First-principles data

PBEsol + Boltzmann transport run on CaNi2Ge2 [No. 139] (remark: the same calculation in r2SCAN missed its lab check) finished: electron-phonon resistivity at 295 K along [100] = 18.6 μΩ-cm, phonon-limited electrical resistivity along c at 295 K = 15.3 μΩ-cm, directionally averaged electron-phonon resistivity at 295 K = 17.4 μΩ-cm